1. Pb0.633Cu0.367S (Fm-3m), random alloy: r2SCAN+rVV10 (remark: The cell didn't keep the structure that is given, since its atoms moved up to 2.2 Å from their sites and it was strained by 5%, so its values are those of a distorted form) atomic volume 23.1 Å³/atom
2. ordered InAs0.75P0.25 (Pmm2), P interstitial: r2SCAN+rVV10 with HSE06 band edges number of unpaired electrons (q = +1) 0.00, number of unpaired electrons (q = 0) 1
3. YAG, N diffusing interstitially, garnet, -1 charge state: CCSD(T) embedded in RPA+ (remark: this method missed its lab check) barrier height for migration in the [1 1 -1] direction 1.01 eV
4. α-lithium orthoborate, Li-site vacancy, atomic position 4e: 0.22, 0.02, 0.89: r2SCAN with HSE06 band edges (remark: further charges may be stable) E_ZPL (electron capture, initial charge 0) 5.52 eV, reorganisation energy λ for electron capture by a centre of charge 0 1.40 eV, ⟨ħω⟩ (e⁻ capture, initial q = 0) 95 meV, lower bound on the electron–phonon coupling strength (Huang–Rhys S) for electron capture at defect charge 0 14.8, classical barrier for nonradiative electron capture in the 0 charge state 3.03 eV, luminescence band maximum for radiative capture of an electron by the defect with charge 0 4.12 eV
5. Ca4In2O (I41/amd), neutral O-site vacancy, O-rich growth conditions: r2SCAN ΔEf 6.82 eV
6. LaPuO2Br2 (P4mm): r2SCAN+rVV10 Pu–O nearest-neighbor distance 2.35 angstrom, La–O nearest-neighbor distance 2.38 angstrom, Pu–Br nearest-neighbor distance 3.24 angstrom, La–Br nearest-neighbor distance 3.25 angstrom
7. Rb2TeSe2 (Cmc21), (110) surface, ending in Rb over Se and Te: r2SCAN+rVV10 scalar surface stress ½ Tr f (positive if tensile) 0.1 N/m
8. ordered Hg0.5Cd0.5O (C2/m), Cd-site vacancy: r2SCAN with HSE06 band edges (remark: further charges may be stable; The perfect crystal gains by a distortion that a defect or a carrier set off in the larger supercell, so it is probably unstable at 0 K, and these numbers are for the undistorted form) (0/2+) CTL above the VBM 0.31 eV, (0/2+) CTL below the CBM 1.62 eV, (2-/0) CTL above the VBM 0.72 eV, (2-/0) CTL below the CBM 1.21 eV
9. NdCuS2 (P21/c), Nd interstitial, in the growth regime where the defect forms most readily: r2SCAN with HSE06 band edges (remark: further charges may be stable) formation energy with the Fermi level at midgap 4.24 eV
10. cubic yttrium oxide, oxygen–yttrium divacancy (V_{O}–V_{Y}): HSE06 (remark: the host may rearrange around v_O–v_Y(+3); the host may rearrange around v_O–v_Y(+2)) (2+/3+) CTL above the VBM 0.50 eV, (2+/3+) CTL below the CBM 5.16 eV
11. ordered In0.75Ga0.25P (P-43m), Ga-site vacancy: HSE06 (+/3+) CTL above the VBM 0.36 eV, (+/3+) CTL below the CBM 1.21 eV, (3-/+) CTL above the VBM 1.12 eV, (3-/+) CTL below the CBM 0.45 eV
12. PbUO2(SeO3)2 (Pmc21), Tl substituting for Pb, Wyckoff 2b, (x, y, z) = (0.5, 0.44, 0.2): r2SCAN with HSE06 band edges (remark: further charges may be stable) E_ZPL (electron capture, initial charge 0) 2.23 eV, reorganisation energy λ for electron capture by a centre of charge 0 0.96 eV, ⟨ħω⟩ (e⁻ capture, initial q = 0) 46 meV, classical barrier for nonradiative electron capture in the 0 charge state 0.42 eV, luminescence band maximum for radiative capture of an electron by the defect with charge 0 1.27 eV, spectral width of the emission at room temperature (e⁻ capture, initial q = 0) 0.59 eV
13. Li5TlO4 (P42/nmc), Li-site vacancy, 4d position, fractional coordinates 0.25, 0.25, 0.15: HSE06 (+/2+) CTL above the VBM 0.55 eV, (+/2+) CTL below the CBM 2.75 eV, (-/+) CTL above the VBM 0.82 eV, (-/+) CTL below the CBM 2.48 eV
14. MnGa4 (Im-3m), (100) surface, ending in 4 Ga over Mn: r2SCAN work function φ 4.25 eV
15. CaGe2O5 (P-1), Ca on Ge's site, site 1a at 0 0 0: DD-RSH-CAM (-/+) CTL above the VBM 1.49 eV, (-/+) CTL below the CBM 4.86 eV, (2-/-) CTL above the VBM 3.05 eV, (2-/-) CTL below the CBM 3.30 eV
16. B19 TiAu, (0 0 1) facet, Au-terminated, with Ti beneath: r2SCAN Au surface-atom displacement along the outward normal, referenced to the slab center -0.11 angstrom
17. Bi4MgO8 (P-1), (0 0 1) facet, terminated by half a layer of Bi, with Bi and O beneath, from the bulk band edges: HSE06 EA 3.29 eV
18. La2Ni4GaSb3 (P-4m2), (1 0 0) facet, LaNi2GaSb-terminated, with LaNi2Sb2 beneath: r2SCAN work function φ 3.96 eV
19. wurtzstannite copper zinc germanium sulfide, antisite Cu on the Zn sublattice, in the growth regime where the defect forms most readily: r2SCAN with HSE06 band edges formation energy with the Fermi level at midgap -0.03 eV
20. Al5As3S3 (Pmm2), self-trapped electron: r2SCAN (remark: no self-trapped carrier was found) energy gain upon self-trapping 0.00 eV
21. ordered BeSiAs1.5P0.5 (C2), C substituting for As, 4c site (0.25, 0.26, 0.77), most favorable growth conditions for this defect: r2SCAN with HSE06 band edges formation energy with the Fermi level at midgap 1.59 eV
22. AgCdInSe3 (Cm), Mg substituting for In, in the growth regime where the defect forms most readily: r2SCAN+rVV10 with HSE06 band edges (remark: further charges may be stable) formation energy with the Fermi level at midgap 0.45 eV
23. luzonite-type In0.25Ga0.75P, antisite P on the Ga sublattice: r2SCAN with HSE06 band edges spectral width of the emission at room temperature (e⁻ capture, initial q = +2) 0.31 eV
24. β-Ga2O3 (C2/m), In on Ga's site next to a vacancy of Ga: PBE0 (remark: In_Ga–v_Ga(+1) can rearrange into a lower defect; In_Ga–v_Ga can rearrange into a lower defect; the host may rearrange around In_Ga–v_Ga(+1); v_Ga(+1) can rearrange into a lower defect; the host may rearrange around v_Ga(+1); v_Ga can rearrange into a lower defect) association energy (energy cost of separating the pair) for In_{Ga}^× + V_{Ga}^• → (In_{Ga}-V_{Ga})^• -0.91 eV